formula, case, functional, remark, result
the gas-phase reaction NiCl2(SMe2) → NiCl2 + Me2S, -, a collision-limit estimate on r2SCAN-D4//PBE0-D3(BJ), not checked against measurements, "log10 k_∞ (s⁻¹), upper bound, 200 °C 4.2; log10 k_∞ (s⁻¹), upper bound, 300 °C 6.4; log10 k_∞ (s⁻¹), upper bound, 400 °C 7.9"
amorphous SiO2 with a monoclinic HfO2(001) overlayer, Hf atom (bonded to 7 O at 2.04 to 2.43 Å; 2.5 Å from the defect's centre; 0.7 Å into the monoclinic HfO2 from the interface) at interstitial H (charge +1; 0.4 Å into the amorphous SiO2 from the interface) in a stack, HSE06 ΔSCF, atoms' shifts narrowly missed their lab check; one small model of the interface; the frozen core made Hf's shifts 21% too large in test molecules, "E_B(Hf 4f) − mean E_B(Hf 4f, interior of defect-free monoclinic HfO2) 0.89 eV"
aqueous reaction of water with the InAs model cluster InCl2(H2O)-AsH2 that breaks the In–As bond, "hydrolysis in pure water, 3 additional explicit water molecules", B3LYP-D4/C-PCM, "this method missed its lab check; the metal has fewer neighbors than in many solids, so may react far more easily than its film; the metal may hold too few waters; ωB97M-V's barriers on metals are below measured ones", increase in Gibbs energy at 25 °C across the pair of points setting the barrier in ωB97M-V 79.2 kJ mol⁻¹
gas-phase dissociative ionization e⁻ + Si(O)HMe → Si(O)H + CH3⁺ + 2 e⁻, -, B2GP-PLYP-D3(BJ)//ωB97X-D3(BJ), not checked against measurements, reaction threshold energy from thermochemistry at 0 K 13.29 eV